| formula | space group | theory | result |
|---|---|---|---|
| Cd₅Be₃Se₆Te₂ | R3m | PET-MAD-S 1.6 (machine-learned potential) | G_VRH 17.74 GPa; isotropic Young's modulus in the Voigt–Reuss–Hill (VRH) scheme 47.51 GPa; elastic stiffness constant C11 66.54 GPa; elastic stiffness constant C12 34.95 GPa; elastic stiffness constant C13 35.22 GPa; elastic stiffness constant C33 111.0 GPa |
| In₃Al₂BAs₆ | P3m1 | optPBE-vdW | heat of formation -0.1 eV per atom |